crystal  space group  system  functional  result
cubic Y2O3  Ia-3, No. 206  aluminum on the yttrium site complexed with hafnium on the yttrium site, charge 0, spin 1/2, on the Y site with 6 O at a mean 2.28 Å and the Y site with 6 O at a mean 2.28 Å, about C1 symmetry, nucleus: Y with 6 O at 2.26 to 2.35 Å, 3.8 Å from the atom with the most spin  DD-PBE0 on HSE06 geometries  net spin on the atom (in its Voronoi cell) 0.121 electrons
pre-reaction complex of the gas-phase ligand exchange VCl4 + SiH3N(CH3)2 → V(N(CH3)2)Cl3 + SiH3Cl  -  doublet  ωB97X-D3(BJ)  V-Cl distance (bond that the reaction breaks) 2.17 Å; V-Cl Mayer bond order (bond that the reaction breaks) 1.06; Si-N distance (bond that the reaction breaks) 1.81 Å; Si-N Mayer bond order (bond that the reaction breaks) 0.82; V-N distance (bond that the reaction forms) 2.27 Å; V-N Mayer bond order (bond that the reaction forms) 0.40